CuGe₂N₃ in Cmc2₁ | r2SCAN+rVV10 | ΔE_f -0.08 eV/atom
Ti₂₇CuN₂₁ in Cm | r2SCAN | ΔE_f -1.68 eV/atom
Ag₃F in P6₃/mcm | r2SCAN+D3 | ΔE_f -0.51 eV/atom
Co₂GeSi in P2₁ | r2SCAN | ΔE_f -0.22 eV/atom
K₂S₃O₁₀ in P1̄ | r2SCAN+rVV10 | ΔE_f -1.67 eV/atom
NbNF in P4/mmm | r2SCAN | ΔE_f -2.06 eV/atom
MnSbSiO8 in C2221 | r2SCAN+rVV10 | ΔE_f -1.69 eV/atom
CuZn2GaTe4 in I-42m | r2SCAN | ΔE_f -0.45 eV/atom
Ca7Mn8Si17O48 in P1 | r2SCAN+U | ΔE_f -2.97 eV/atom
Be₂SiC₂ in P4̄m2 | r2SCAN | ΔE_f 0.00 eV/atom
ZnV7O17 in P-1 | r2SCAN+U | ΔE_f -2.31 eV/atom
Ni₄SrCs₂Ge₄ in I4/mmm | r2SCAN+rVV10 | ΔE_f -0.32 eV/atom
Pd₅NiTi₂ in Cmcm | r2SCAN | ΔE_f -0.59 eV/atom
MgB2C2 in Pbcn | r2SCAN | ΔE_f -0.21 eV/atom
CsMnSe2 in P6222 | r2SCAN+rVV10 | ΔE_f -1.05 eV/atom
Ti₃AlNdPb₃O₁₂ in Cm | r2SCAN | ΔE_f -2.77 eV/atom